r²SCAN predicts that Ba2Ru3O8 [C2/m, No. 12] has a modulus of rigidity (G) of 31 GPa and a Young's modulus of elasticity of 86 GPa.
r²SCAN gives the Pr2Dy3Si4(111) surface [P21/c, No. 14] a γ_surf of 1.28 J/m2.
HSE predicts that Ge2TeSe2 [Cc] has a theoretical minimum direct energy gap of 1.78 eV.
r²SCAN gives the Hf3CSb(130) surface [Cmcm, No. 63] a γ_surf of 1.42 J/m2.
the bands' velocities (r2SCAN, with PBEsol's spin-orbit correction) predicts that Zr2PbC MAX phase has an unscreened plasma frequency (r2SCAN, spin-orbit corrected where applicable) of 4.68 eV.
HSE predicts that Mg2Cd3TeS4 [I-4m2, No. 119] has a theoretical minimum direct energy gap of 1.87 eV.
Boltzmann equation in r2SCAN gives GaNbO4 [C2/m, No. 12] an off-diagonal share of the lattice thermal conductivity at room temperature from r2SCAN Boltzmann transport of 5.81 %, an anisotropy factor κ_lat(max)/κ_lat(min) at room temperature from the BTE with the r2SCAN meta-GGA of 1.46, a smallest eigenvalue of the κ_L tensor at room temperature (r2SCAN-BTE) of 7.63 W/m-K, a r2SCAN BTE mode-averaged phonon linewidth normalized by frequency at room temperature of 2.35 % and an average lattice thermal conductivity at room temperature (r2SCAN) of 9.23 W/m-K.
r2SCAN, of the electrons alone, at long wavelengths predicts that Pb3TiO5 [Pmmn, No. 59] has a refractive index of 2.383 and a double refraction of 0.083.
r²SCAN gives Fe5Co2 [R-3m] a mean interband contribution to Im ε between 800 and 2500 nm of 26.2, a ⟨σ_abs⟩/V over the 700–1350 nm band for a small sphere in H₂O of 5.6 μm² per μm³ and a ⟨σ_abs⟩/V over the 400–700 nm band for a small sphere in H₂O of 14.0 μm² per μm³.
Meep, on PBEsol predicts that Hf5GaSn3 [P63/mcm, No. 193] (gap: HSE06, wavelength: 193, period: 100, width: 30, height: 150) has a 193 nm extinction ratio as a wire-grid polarizer of 20.8 dB and an optical transmission through the wire-grid polarizer (WGP) at 193 nm of 34 %.
r²SCAN predicts that pyrite-type GeN2 has an electronic contribution to the dielectric constant from r2SCAN of 6.65.
r²SCAN gives KTa3O8 [P21/c, No. 14] a crystal density of 7.55 g/cm^3, an energy above the lowest-energy combination of other phases of 56 meV atom⁻¹ and an atomisation energy per atom of 6.94 eV per atom.